formula & system & method & remark & surface stress along the cell's 5.04 Å edge (positive if tensile) [N/m] & surface stress perpendicular to the cell's 5.04 Å edge (positive if tensile) [N/m] & magnitude of the shear surface stress along the cell's 5.04 Å edge [N/m] \\
\hline
free-standing HfO$_{2}$ slab (parent phase: tetragonal P42/nmc, orientation: (112), cation layers: 8) & hkl in the 3.6 × 3.6 × 5.2 Å cell setting, 3 HCl/36 Å² adsorbed on each face & r²SCAN+rVV10 & not checked against measurements; it may have no barrier to the lower form; only metastable & -2.04 & -0.58 & 0.07 \\